When YNi3AlB (P6/mmm) is calculated with r2SCAN, the zz component of the Ni electric-field-gradient tensor in its principal axis system is 1.00 ×10²¹ V/m², the EFG asymmetry (Ni) is 0.97, the Ni quadrupolar coupling constant CQ (absolute value) is 3.90 MHz, the highest zero-field quadrupole resonance frequency of the Ni nuclei is 2.24 MHz, the zz component of the Al electric-field-gradient tensor in its principal axis system is -2.25 ×10²¹ V/m² and the EFG asymmetry (Al) is 0.00.
We ran r2SCAN on CrNi5 (P-62m, #189) and found that its zz component of the Cr electric-field-gradient tensor in its principal axis system is -2.52 ×10²¹ V/m², its EFG asymmetry (Cr) is 0.00, its Cr quadrupolar coupling constant CQ (absolute value) is 9.15 MHz and its highest zero-field quadrupole resonance frequency of the Cr nuclei is 4.58 MHz.
When BGaNi4 (Immm, #71) is calculated with r2SCAN, the zz component of the Ga electric-field-gradient tensor in its principal axis system is -3.33 ×10²¹ V/m², the EFG asymmetry (Ga) is 0.31, the Ga quadrupolar coupling constant CQ (absolute value) is 13.8 MHz, the highest zero-field quadrupole resonance frequency of the Ga nuclei is 7.00 MHz, the zz component of the B electric-field-gradient tensor in its principal axis system is 0.44 ×10²¹ V/m² and the EFG asymmetry (B) is 0.02.
We ran r2SCAN on divanadium carbide (Pnma, #62) and found that its zz component of the C electric-field-gradient tensor in its principal axis system is -0.32 ×10²¹ V/m² and its EFG asymmetry (C) is 0.69.
We ran r2SCAN on LiZr3Ir4 (I4/mmm) and found that its zz component of the Li electric-field-gradient tensor in its principal axis system is -0.04 ×10²¹ V/m².
We ran r2SCAN on Cu3NaSe4Ti (P-43m, #215) and found that its zz component of the Na electric-field-gradient tensor in its principal axis system is 0.00 ×10²¹ V/m², its zz component of the Cu electric-field-gradient tensor in its principal axis system is -1.17 ×10²¹ V/m², its EFG asymmetry (Cu) is 0.00, its Cu quadrupolar coupling constant CQ (absolute value) is 6.20 MHz, its highest zero-field quadrupole resonance frequency of the Cu nuclei is 3.10 MHz and its zz component of the Ti electric-field-gradient tensor in its principal axis system is 0.00 ×10²¹ V/m².
We ran r2SCAN+rVV10 on Ge2Se3TeY6 (C2/m, #12) and found that its zz component of the Ge electric-field-gradient tensor in its principal axis system is 0.72 ×10²¹ V/m², its EFG asymmetry (Ge) is 0.66, its Ge quadrupolar coupling constant CQ (absolute value) is 3.39 MHz, its highest zero-field quadrupole resonance frequency of the Ge nuclei is 0.545 MHz, its zz component of the Te electric-field-gradient tensor in its principal axis system is 2.64 ×10²¹ V/m² and its EFG asymmetry (Te) is 0.66.
We ran r2SCAN on YIr2Si2 (P4/nmm) and found that its zz component of the Y electric-field-gradient tensor in its principal axis system is 3.71 ×10²¹ V/m² and its EFG asymmetry (Y) is 0.00.